Simulation summary

Compound, Symmetry, Theory, Formation energy [eV/atom]
Ba2LuInTe5, Cmc2_1, r2SCAN+rVV10, -1.5
Sr4Sb6O19, I23, r²SCAN, -2.1
LaNiSi2, Cmcm, r²SCAN, -0.8
Cs3BiSe3, P2_13, r2SCAN+rVV10, -1.2
Ba2InO3Cl, P4/nmm, r2SCAN+rVV10, -2.7
LaW2O7, I4/mmm, r²SCAN, -2.7
Ti2TaC2N, P6_3/mmc, r²SCAN, -1.2
RhPdAuIn2, Cmmm, r2SCAN+rVV10, -0.4
Li2NiAl, F-43m, r²SCAN, -0.2
Cu2CdGeO4, I-42m, GGA-PBEsol, -0.9
Ni4Al5O, P-4m2, r²SCAN, -1.0
K2Cu7ZnS6, Cmm2, r²SCAN, -0.6